Computed values

formula; symmetry; method; remark; result
Cd1 Eu1 Sn1; P6₃mc, hexagonal; r²SCAN; -; "unscreened intraband plasma energy 1.49 eV; minimum Drude plasma frequency over polarization directions 1.09 eV; lowest plasmon energy 11.20 eV; solar absorptance of an opaque sample 48 %; visible transmittance T_vis at a film thickness of 10 nm 12 %; hyperbolic window width 0.00 eV"
Au1 Nb4 Ta5; P4/mmm, tetragonal; r²SCAN; -; theoretical Eg (with SOC) 0.00 eV
Br6 Li1 Rb1 Tc1; P-31c, trigonal; r2SCAN+rVV10 shifted to the HSE06 gap; -; "refractive index n (λ → ∞) 1.95; optical permittivity ε_opt 3.80; 589 nm refractive index 2.07; birefringence Δn at long wavelengths 0.037; refractive-index anisotropy at 589 nm 0.068; Abbe's number 8.3"
Ca6 Pd5 Rh1; Cmmm, orthorhombic; r²SCAN; -; "real permittivity ε′ at 633 nm -11; imaginary permittivity ε″ at 633 nm 8.4"
Nb3 Pt1 Ta4; P4/mmm, tetragonal; r²SCAN; -; bulk modulus B0 210 GPa
Cs3NaTc2O8; C2/m; HSE; -; maximum magnitude of the atomic-sphere moment μ(Tc) 0.41 Bohr magnetons
Ga3 Pd1 Sc3; C2/m, monoclinic; r²SCAN; -; "L* (CIELAB colour) 76; redness (a*) 0.00; b* 8; chroma (C*ab) 8"
O7 Pu1 Si2 Yb1; C2, monoclinic; r²SCAN; -; volume 13.3 Å³ per atom
Ca6MgGa5; Cmmm; r²SCAN; -; "ratio of absorption cross-section to particle volume for a small sphere suspended in water at wavelengths of 400 to 700 nm 23 μm²/μm³; ratio of absorption cross-section to particle volume for a small sphere suspended in water at wavelengths of 700 to 1350 nm 7.1 μm²/μm³"
ordered W₀.₇₅Mo₀.₂₅; P4/mmm, tetragonal; r²SCAN; -; "principal EFG component Vzz at the Mo site 0.28 ×10²¹ V/m²; ηQ(Mo) 0.00; absolute value of the nuclear quadrupole coupling constant of molybdenum 0.148 MHz; highest pure quadrupole resonance frequency of molybdenum 0.044 MHz"
LaYCo2; Amm2; r²SCAN; metallic, and in good metals electrons carry most of the heat; "bulk-to-shear modulus ratio 2.28; longitudinal sound velocity 3.41 km/s; transverse elastic wave velocity vt 1.79 km/s; average speed of sound 2.01 km/s; Debye temperature TD 210 K; minimal lattice thermal conductivity (k_min) 0.48 W/(m·K)"
Ba1 Cu1 Ga4 Pt2; R-3m, rhombohedral; r²SCAN; -; product of resistivity and electron mean free path along the least favourable axis 32.0 ×10⁻¹⁶ Ω m²
LaCu2GaAl; I-4m2; r²SCAN; -; "number of 5d electrons per lanthanum atom in filled states 2.2; centre of gravity of the occupied La 5d states with respect to the Fermi energy -2.17 eV; number of 4f electrons per lanthanum atom in filled states 0.2; centre of gravity of the occupied La 4f states with respect to the Fermi energy -1.64 eV; number of 3d electrons per copper atom in filled states 9.7; centre of gravity of the occupied Cu 3d states with respect to the Fermi energy -3.29 eV"
As2 Ba1 Nb1 Rh1; I-4m2, tetragonal; r²SCAN; -; "average Bader charge of Ba 1.34 e; average Bader charge of Nb 1.28 e; average Bader charge of Rh -0.57 e; average Bader charge of As -1.03 e"
As1 Sb2 Sc4 Te1; P2/m, monoclinic; r²SCAN; -; N(EF) 0.29 per eV per atom
Rb2PtAuO4; Amm2; r²SCAN; -; "theoretical direct band gap 0.54 eV; theoretical Eg (with SOC) 0.46 eV"
Ag1 Cs1 Np1 S3; Cmcm, orthorhombic; r2SCAN+rVV10; -; "C44 17.4 GPa; C55 28.1 GPa; C66 17.3 GPa"
Au7 Ge2 K4; R-3m, rhombohedral; r²SCAN; -; "real permittivity ε′ at 633 nm 1.9; imaginary permittivity ε″ at 633 nm 14"
Br6 In5 Rb1; C2/m, monoclinic; HSE; -; "theoretical direct band gap 2.19 eV; theoretical Eg (with SOC) 2.12 eV"
Nb1 O6 Sn1 Ta1; P-31c, trigonal; r²SCAN; -; volume 14.0 Å³ per atom
Hf2NiSi2; C2/m; r²SCAN; -; "L* (CIELAB colour) 76; redness (a*) 0.00; b* 6; chroma (C*ab) 6"
Gd1 Ir2 La2 Mg3 Pd1; Amm2, orthorhombic; r²SCAN; -; "absolute value of the nuclear quadrupole coupling constant of gadolinium 216 MHz; highest pure quadrupole resonance frequency of gadolinium 123 MHz; principal EFG component Vzz at the Pd site 2.38 ×10²¹ V/m²; ηQ(Pd) 0.76; absolute value of the nuclear quadrupole coupling constant of palladium 37.9 MHz; highest pure quadrupole resonance frequency of palladium 10.4 MHz"
RbKHgCl4; P21/m; r2SCAN+SOC; -; "magnitude of the valence-band spin splitting 0.00 meV; spin-splitting coefficient αVB 0.00 eV Å; energy separation of the spin-split conduction bands 0.00 meV; conduction band spin splitting parameter αc 0.00 eV Å"
Ni1 O6 Ti1 Y2; R3, rhombohedral; r2SCAN+U shifted to the HSE06 gap; -; "direct optical absorption onset E_onset at 1 μm⁻¹ 4.70 eV; theoretical excess of the optical onset over the energy gap 0.06 eV; direct optical absorption onset E_onset at 10 μm⁻¹ 4.77 eV; direct-transition absorption coefficient α(589 nm) 0.00 per μm; limiting efficiency of a 0.5-micrometre-thick solar cell based on the direct absorption spectrum 0.0 %"